DFT results

| formula | symmetry | system | method | remark | result |
|---|---|---|---|---|---|
| an O vacancy with added NH near the interface of amorphous SiO2 on amorphous InGaZnO4 (model 2) | - | 3.2 Å into the amorphous InGaZnO4 from interface 1 | HISS | one site in one model; the passivant doesn't stay bonded at the defect; includes a wider rearrangement of the stack; the same calculation in HSE06 missed its lab check | ε(+2/0) − E_VBM, a-InGaZnO₄ 1.50 eV |
| amorphous In-Ga-Zn-O (In:Ga:Zn = 1:1:2) | - | In atom (neighbours O at 2.10, 2.16, 2.17, 2.18, 2.23 and 2.30 Å; nearest metal Zn at 3.11 Å; 3.36 Å from the defect) at interstitial H (charge 0; as H on metal; nearest metals Zn at 1.7 Å, In at 1.8 Å, Zn at 2.7 Å, Ga at 3.3 Å and In at 3.4 Å) | r2SCAN | a learned potential made the glass; the structure isn't a minimum in HSE06; this method's Ga and In couplings were 30 to 70% too small in two measured radicals; the isotropic part lacks core polarization; this form is never the stable one in HSE06 | A_iso(¹¹⁵In) -75.1 MHz; principal hyperfine parameter A_ii of ¹¹⁵In (smallest in magnitude) -74.2 MHz; A_mid(¹¹⁵In) (hyperfine principal value of intermediate magnitude) -74.9 MHz; principal ¹¹⁵In hyperfine coupling constant of greatest magnitude -76.2 MHz |
| gaseous AlF3(NHMe2) | - | name: (dimethylamine)trifluoroaluminium | binary-encounter-Bethe (BEB) theory on Hartree-Fock orbitals with an ωB97M-V threshold | not checked against measurements | Maxwellian EII rate coefficient at kT_e = 2 eV 4.3e-17 m³/s; Maxwellian EII rate coefficient at kT_e = 3 eV 6.4e-16 m³/s; Maxwellian EII rate coefficient at kT_e = 5 eV 6.9e-15 m³/s; Maxwellian EII rate coefficient at kT_e = 10 eV 5.3e-14 m³/s |
| CH₃NH₂_ads → CH₂NH₂_ads + H_ads on silicon-terminated NbSi₂(101̄2) | - | - | harmonic transition-state theory on r2SCAN+rVV10//rev-vdW-DF2 | the same calculation in rev-vdW-DF2 missed its lab check on barriers; the surface itself rearranges | log10 of the forward rate constant in s⁻¹ at 200 °C -2.0; log10 of the forward rate constant in s⁻¹ at 300 °C 0.5; log10 of the forward rate constant in s⁻¹ at 400 °C 2.2 |
| the aqueous cleavage of the B-O bond of B(OH)2-OSi(OH)3 (a cluster model of borosilicate glass) by acid hydrolysis with H3O⁺ | - | no further explicit waters, etchant at 1 mol/L, associative path | DLPNO-CCSD(T)/CBS//B3LYP-D4 plus ωB97M-V/SMD solvation | this method missed its lab check; the change with temperature is unreliable; with so few waters the separated reactants lie too high, so the etchant seems too reactive | base-10 logarithm of the per-bond Eyring rate in s⁻¹ at 80 °C and an etchant concentration of 1 mol L⁻¹ 0.8; base-10 logarithm of the per-bond Eyring rate in s⁻¹ at 160 °C and an etchant concentration of 1 mol L⁻¹ 1.9 |
| Ta_4 on clean MgO(100) | - | most stable 3D or vertical isomer | r2SCAN+rVV10 | - | minimum intra-cluster Ta-Ta bond length 2.50 angstrom; shortest interatomic distance to O in the surface 2.09 angstrom; Q_Bader of the cluster -0.07 e; m_s of the cluster (Hirshfeld, net) 3.6 Bohr magnetons; E_adh (vs. isolated cluster at its as-adsorbed geometry, positive if bound) 3.63 eV |
| [VO₂(H₂O)₄]⁺(aq) + C₆H₈O₇(aq) ⇌ [VO(C₆H₇O₇)(OH)(H₂O)]⁺(aq) + 3 H₂O | - | ligand, in any protonation state: citrate | r2SCAN-D4/SMD//B3LYP-D4 with no outer waters | not checked against measurements, and ωB97M-V/SMD's mean absolute error on binding constants is 8.1 log units | common logarithm of the reaction equilibrium constant at 25 °C 5.5 |
| TaSi₂ | P6₂22, #180 | - | PBEsol | not checked against measurements | E_f(Schottky) per formula unit, defects at infinite separation 6.29 eV; antisite pair formation energy (non-interacting defects) 6.44 eV; Ta Frenkel pair formation energy for well-separated defects 8.94 eV; Si Frenkel pair formation energy for well-separated defects 6.32 eV |
| Rh₂Al₉ | P2₁/c, #14 | crystal structure from r²SCAN, cell edges a, b, c in order of increasing length | LAK + Boltzmann transport with a constant relaxation time | the same calculation in r2SCAN missed its lab check on Hall coefficients for a constant mean free path | ordinary R_H at 295 K (low-field limit, directional average, negative if electron-like) 2.60 ×10⁻¹⁰ m³/C |
| one substitutional carbon atom on the titanium sublattice 4.6 Å beneath the Si/Ti-terminated (131) facet of TiSi₂ in the C54 structure | - | indexed with a < b < c, C off-site after relaxation | BEEF-vdW on rescaled rev-vdW-DF2 geometries | the same calculation in rev-vdW-DF2 missed its lab check on pure metals | substitutional incorporation energy (C supplied by gaseous CH₄ minus 2 H₂, displaced Ti going to crystalline Ti) 6.38 eV |
| gas-phase reaction Ru(dmbd)(CO)2 + SiH3NHSiH3 → RuH(N(SiH3)2)(dmbd)(CO)2 | - | second reactant: a molecular model of an imide bridge; surface modeled: silicon nitride; dmbd: 2,3-dimethylbutadiene | ωB97X-D3(BJ) | the new group bends back onto the metal, which a surface may not allow | Δ_rS(298 K, 1 bar) -204.4 J/(mol K); zero-point energy correction to the reaction enthalpy 0.9 kJ/mol |
| a shorted capacitor of polar (Pca21) Hf0.5Zr0.5O2 (001) between V-ended VN(111) electrodes | - | 8 cation planes thick, ordered alloy, rock-salt VN strained to fit the film, abrupt single-domain model, polarization counted from cubic fluorite | PBEsol with a finer k-mesh on r2SCAN+rVV10 geometries | the same calculation in HSE06 missed its lab check | conduction-band offset from the electrode Fermi level (P away from the interface) 1.05 eV; conduction-band offset from the electrode Fermi level (P toward the interface) 1.35 eV; p-type SBH (polarization away from the interface) 3.00 eV; hole Schottky barrier height with polarization pointing toward the interface 2.70 eV |
| bare amorphous InGaZnO4 | - | surface Zn atom (bonded to H and 3 O; 1.7 Å below the adsorbate-free surface's top heavy atom) beside intact adsorbed SiHMe3, coverage 0.86 per nm² | r2SCAN ΔSCF on r2SCAN+rVV10 geometries | its lab check passed, but had no case like this; one small patch, and a learned potential made the glass; its calibration, in a metal, may not carry over; at best metastable, as a reacted form is lower | Zn 2p3/2 core ionization energy (relative to the vacuum level of the surface with no adsorbate, calibrated using one experimental peak) 1027.66 eV |
| ScRhGe | Pnma | r2SCAN structure, axes b < a < c | r2SCAN + Boltzmann transport with a constant mean free path | not checked against measurements | transverse orbital magnetoresistance ratio averaged over three axes for field times mean free path of 100 T nm 0.73 %; transverse orbital magnetoresistance ratio averaged over three axes for field times mean free path of 1000 T nm 26 %; longitudinal orbital magnetoresistance Δρ/ρ at Bℓ = 100 T nm, averaged over three axes 0.35 %; longitudinal orbital magnetoresistance Δρ/ρ at Bℓ = 1000 T nm, averaged over three axes 10 % |
| AlSb | F4̄3m, #216 | Cd on Al's site at the intrinsic stacking fault on (111), net charge -1 e | PBEsol on rescaled r2SCAN geometries (VASP) | not checked against measurements; uncertain by about 0.005 eV from the potential step across the fault | dopant segregation energy at the site closest to the fault plane, taken from the side of the polar fault with the lower dopant energy, negative values meaning segregation is favored -0.007 eV |
| polar o-phase of Hf₀.₅Zr₀.₅O₂ (Pca2_1) with Ge substituting 3.12% of the cations and 3.12% of the O sites left vacant without charge compensation | - | cell and ions relaxed to zero stress, single Zr₁₆Hf₁₅GeO₆₂ SQS cell, single-domain state, 1 along the long axis, 3 along P measured from the fluorite phase | r2SCAN | not checked against measurements | elastic constant C11 340 GPa; elastic constant C22 364 GPa; elastic constant C33 356 GPa; elastic constant C23 120 GPa; elastic constant C13 100 GPa; elastic constant C12 131 GPa |
| amorphous In-Ga-Zn oxide (In:Ga:Zn = 1:3:2) | - | Zn atom (with a share of the trapped electrons; neighbours O at 1.95, 2.08 and 2.08 Å; nearest metal Ga at 2.38 Å; 2.48 Å from the defect) at interstitial H (charge -1; as a hydroxyl; nearest metals Zn at 2.4 Å, Zn at 2.5 Å, Ga at 2.5 Å, Zn at 2.8 Å and In at 3.1 Å) | r2SCAN ΔSCF | not checked against measurements; a learned potential made the glass; metals trap two of the electrons, and in HSE06 such forms are almost never as stable as charge +1; includes a lasting rearrangement of the glass; without the cell's charged background, about 0.2 eV higher per unit of positive charge | Zn 2p core-level shift (CLS) from the mean Zn binding energy in the pristine film 0.16 eV |
| hexagonal Nb₅Ge₃ | - | crystal structure from r2SCAN | PBEsol + Boltzmann transport with a constant mean free path | the same calculation in r2SCAN missed its lab check; the mean Hall coefficient's sign depends on the scattering that is assumed | normal Hall coefficient at 295 K (low field along a, negative for n-type conduction) 9.52 ×10⁻¹⁰ m³/C; low-field ordinary Hall coefficient R_H at 295 K for B ∥ c -5.57 ×10⁻¹⁰ m³/C; ordinary R_H at 295 K (low-field limit, directional average, negative if electron-like) 4.49 ×10⁻¹⁰ m³/C |
| reaction Ti(CH3)Cl3(g) + 3 Al(CH3)3(g) → Al3Ti(s) + 7/2 C2H6(g) + 3 CH3Cl(g) | - | - | RPBE//rev-vdW-DF2 | this method missed its lab check, putting depositions too far uphill | ZPE-uncorrected reaction energy (electronic energies only) 0.64 eV; free energy change of the reaction at 200 °C, 1 bar of each gas 0.64 eV; free energy change of the reaction at 300 °C, 1 bar of each gas 0.57 eV; free energy change of the reaction at 400 °C, 1 bar of each gas 0.52 eV |
| H diffusion into the Si-terminated (112) surface of tetragonal MoSi₂ | - | 1.2 × 10¹⁴ H atoms/cm², from the preferred adsorption site to the preferred site up to 2.15 Å below the surface | r2SCAN+rVV10 on rescaled rev-vdW-DF2 geometries | not checked against measurements | overall electronic energy barrier (w/o ZPVE) 1.89 eV |
| zinc-blende GeSi | F4̄3m, #216 | Mg(Si) | HSE06 | - | distance between Mg and its nearest neighbor Ge in the 0 charge state 2.47 angstrom; off-center distance of the Mg dopant, charge state 0 0.13 angstrom; distance between Mg and its nearest neighbor Ge in the -1 charge state 2.49 angstrom; off-center distance of the Mg dopant, charge state -1 0.14 angstrom; distance between Mg and its nearest neighbor Ge in the -2 charge state 2.46 angstrom; off-center distance of the Mg dopant, charge state -2 0.07 angstrom |
| OH-terminated α-Al₂O₃(0001) with 15.3 bridging OH nm⁻² | - | band of the O-H stretch of hydrogen-bonded OH bonded to two Al (the 3rd highest in wavenumber of 3 such; one mode per cell) at the reacting site after the step O-H* + MoF6 → O-MoF5* + HF, in-plane cell area of 1.4 nm² | r2SCAN+rVV10 | not checked against measurements; the product may have lower forms | infrared band strength per cell for out-of-plane polarisation 7.1 km/mol |
| amorphous In-Ga-Zn-O (In:Ga:Zn = 2:1:1) | - | In atom (neighbours O at 2.07, 2.09, 2.12, 2.15, 2.33 and 2.39 Å; nearest metal In at 3.33 Å; 2.85 Å from the defect) at interstitial H (charge +1; as a hydroxyl; nearest metals In at 2.6 Å, In at 2.8 Å, In at 2.8 Å, In at 3.0 Å and Ga at 3.1 Å) | r2SCAN ΔSCF | not checked against measurements; a learned potential made the glass; without the cell's charged background, about 0.2 eV higher per unit of positive charge | In 3d core-level shift (CLS) from the mean In binding energy in the pristine film -0.11 eV |
| the reaction CH2CHCH* → CHCHCH* + H* on Si-terminated IrSi(011) (axes b < a < c) | - | - | RPBE//rev-vdW-DF2 | not checked against measurements | reaction energy with each species adsorbed separately 0.19 eV |